DFT results

optB86b-vdW+U gives Bi1 Li4 O12 Ta1 V2 [#146] (+2.4% biaxial strain in the (0001) plane) (remark: doubtful: it includes the strain energy of another functional's geometry) an E_strained − E_unstrained of 5.741 meV atom⁻¹.

PBE+D3(BJ) predicts that intermetallic CuIn [#166] (remark: doubtful: it includes the strain energy of another functional's geometry) has a relative total energy (P4/mmm phase taken as zero) of 50.66 meV atom⁻¹.

DFT (PBE) gives Mn4Co8Ga3Ge [R-3m] a lattice parameter a of 4.044 Å and a unit-cell parameter c of 39.62 Å.

DFT (PBEsol) predicts that platinum cobalt silicide (PtCo3Si4) [#38] has an electronic DOS in a window of about ±0.2 eV centered on the Fermi energy of 0.588 states/eV per atom, a near-EF spin polarization of -29.91 % and a maximum atom-resolved spin moment of 0.447 μ_B.

PET-OMAD-S (machine-learned potential) gives CdAgPO4 [Cmcm] (-1.5% biaxial strain in the (001) plane) an E_strained − E_unstrained of 2.642 meV atom⁻¹ and an average of the two in-plane principal stresses (tension taken as positive) of -2.250 GPa.

PET-MAD-S 1.6 (machine-learned potential) predicts that La2ScAlO6 [I4/m] has a cell volume per atom of 12 Å3/atom.

DFT (PBEsol) gives titanium niobium oxide (TiNbO4) [#65] a lattice parameter a of 6.621 Å, a lattice parameter b of 6.759 Å, a unit-cell parameter c of 2.952 Å, a mass per unit volume of 5.149 g/cm^3 and a mean nearest-neighbour distance of 1.980 Å.

DFT (PBEsol) predicts that Ag2FBr [P4/mmm] has an E_f of -0.6 eV/atom.

DFT (LDA) predicts that Janus SnSSe (+1.5% biaxial strain in the (0001) plane) has a conduction-band effective mass of 0.27 mₑ.

DFT (PBE) predicts that Hf1 O6 Pb1 Sr1 Zr1 [#6] has an E_f of -2.9 eV/atom.

GFN1-xTB (tight binding) predicts that zinc-blende Si0.5Sn0.5 (+2% uniaxial strain along [111]) has a cell volume per atom of 28 Å3/atom.

hybrid DFT (HSE06) predicts that a sheet of tin monoxide (+1% biaxial strain in its plane) has an ionization potential (IP) of 6.0 eV.